compound	space group	system	theory	remark	result
MgZnTiSnO6	R3	-	RPA@r2SCAN	-	E_mix (ref. Zn2TiSnO6 and Mg2TiSnO6, both R3) -6.885 meV/atom
Cu4BP	P4/mmm	-	SevenNet-l3i5 (machine-learned potential)	-	V/N 12 Å³ per atom
Mg2Hg3SeTe4	R3m	-	HSE06	-	calculated lowest direct band-gap energy E_dir 0.448 eV
Fr6O2IBr	P-6m2	-	AM05	-	calculated lowest direct band-gap energy E_dir 1.434 eV
AgCu4Al3	P3m1	-	r²SCAN	-	calculated Eg 0.0 eV
ScZrTaO6	P42nm	-2.4% biaxial strain in the (001) plane	r²SCAN	without LO-TO splitting	highest phonon wavenumber at q = 0 (without LO–TO splitting) 869 cm-1
RbAgPbF6	P312	on the lattice of CsAgPbF6	PBEsol	doubtful	mean electronic dielectric constant ε∞ 2.255; orientationally averaged refractive index in the long-wavelength limit 1.502
HfRuCuSi2	I-4m2	-	HISS	-	min. optical phonon freq. at Γ (imag. as negative) 120.0 cm-1